First-principles data

| Compound | Symmetry | System | Functional | Remark | Result |
|---|---|---|---|---|---|
| HfTiSi2 | P21/m | (010) surface, 7.4 Å film | PET-OMat-S (machine-learned potential) | - | E_surf 1.8 J/m2 |
| SnSi₅C₆ | Cm, No. 8 | boron replacing carbon (BC) (site 4 of 6), 1 in 12 | GFN1-xTB (tight binding) | - | calculated largest eigenvalue gap in the neighborhood of the Fermi level 2.327 eV; calculated HOMO-LUMO gap 0.000 eV |
| GaAl | Aem2, No. 39 | (100) slab, 4.6 Å film | r2SCAN+D3(BJ) | - | E_vac − EF 4.5 eV |
| TiSnS₄ | Imma, No. 74 | (110) slab, 10.2 Å film | HSE06 | - | ionisation energy 6.9 eV |
| W₃MoO₁₂ | P4, No. 75 | niobium replacing tungsten (NbW) (site 3 of 3), 1 in 6 | PBE | - | lattice constant a 5.369 Å; cell parameter along the c axis 8.081 Å; mean dopant-site bond length (CN = 5) 1.935 Å; relative change in mean atomic volume 2.687 % |
| FeCoB | Ima2, No. 46 | neutral cobalt on the iron site (CoFe), under +1.5% of biaxial strain in the (001) plane ({100} on the underlying tetragonal axes), 24-atom cell | r2SCAN | - | D(E) averaged from about 0.4 eV below to about 0.4 eV above EF 0.533 states/eV per atom; spin polarisation near the Fermi level -54.77 %; net spin magnetisation per cell 28.66 μ_B; largest single-site spin moment (m_max) 2.501 μ_B |
| Hf₂SeS₃ | - | 2D sheet | vdW-DF-cx | - | ionisation energy 6.2 eV |
| NbWS₂Te₂ | Cm, No. 8 | 2D sheet, 1 layer | r2SCAN+D3(BJ) | doubtful | E_vac − EF 4.9 eV |
| Co₃NiSi₈ | Pm-3m, No. 221 | neutral nickel on the silicon site (NiSi), 24-atom cell | PBE | - | D(E) averaged from about 0.4 eV below to about 0.4 eV above EF 0.409 states/eV per atom |
| Hf₂CO | R-3m, No. 166 | - | PBE | - | E_form -1.8 eV/atom |
| Cd₂SiGeAs₄ | I-4, No. 82 | - | PBE | - | aggregate shear-wave velocity VS 2.377 km s⁻¹; Debye characteristic temperature from elastic data 267.0 K |
| C15 ScNi₂ | - | copper replacing nickel (CuNi), 25% Cu | rVV10 | - | D(E) averaged from about 0.4 eV below to about 0.4 eV above EF 0.704 states/eV per atom |